DFT results

| compound | theory | remark | minimum Ag–Ag separation [angstrom] |
|---|---|---|---|
| the Σ17 (223)[1-10] symmetric tilt grain boundary in fcc Ag | r2SCAN meta-GGA | a lower structure may exist | 2.78 |